Calculated properties

| compound | case | theory | remark | mean nearest-neighbor distance of Bi [Å] | displacement of Bi from the lattice site [Å] | mean nearest-neighbor distance of the replaced atom in the undoped host [Å] |
|---|---|---|---|---|---|---|
| SiGe (F-43m) with a substitutional bismuth concentration of 1.5×10²¹ cm⁻³ (6.25% of the silicon sublattice) | ordered alloy host, periodically repeated neutral impurities of -43m point symmetry, r2SCAN lattice of the dopant-free host | r2SCAN meta-GGA | not checked against measurements | 2.681 | 0.00 | 2.402 |
| Ge-site-doped SiGe (F-43m) with 3.7×10²⁰ Bi atoms per cm³ (1.56% of that sublattice) | ordered alloy host, periodically repeated neutral impurities of -43m point symmetry, r2SCAN lattice of the dopant-free host | r2SCAN meta-GGA | not checked against measurements | 2.635 | 0.00 | 2.402 |
| cubic SiC (3C, F-43m) doped with 4.5×10²⁰ cm⁻³ Bi (0.926% of the Si sites) | periodic impurity array (q = 0), undoped r2SCAN latt. params., site sym. -43m | r2SCAN meta-GGA | not checked against measurements | 2.141 | 0.00 | 1.887 |
| SiGe (F-43m) with Bi on 1.56% of the Si sites (3.7×10²⁰ cm⁻³) | ordered alloy, periodic array of neutral dopants, at the undoped r2SCAN lattice, site symmetry -43m | r2SCAN meta-GGA | not checked against measurements | 2.675 | 0.00 | 2.402 |